- Y2Re4SiGeC2 (Amm2, orthorhombic): MACE-MPA-0 (machine-learned potential) (remark: doubtful: the cell and its end members may not have kept one structure) ΔH_mix relative to YRe2SiC (Cmcm) and YRe2GeC (Cmcm) -1.602 meV per atom